Computed values

crystal; space group; method; result
Y3SbS2; P-3m1; r²SCAN; "ε_1 at 633 nm -2.3; imaginary relative permittivity (2nk) at 633 nm 7.4"
orthorhombic V2Ir3Pt; Cmmm; r²SCAN; "R(450 nm) 68 %; R(550 nm) 65 %; R(633 nm) 65 %; R(650 nm) 65 %"
monoclinic Rb3Tm2BiTe6; C2/m; r2SCAN+rVV10; "hole effective mass along the b axis 1.2 m_0; hole effective mass m_h* at 3° from [100] 1.2 m_0; effective hole mass along a direction tilted 3° from the normal to the a–b plane 6.1 m_0"
orthorhombic CuAgIn; Ima2; r²SCAN; "avg. Bader charge (Cu) -0.14 e; avg. Bader charge (Ag) -0.18 e; avg. Bader charge (In) 0.33 e"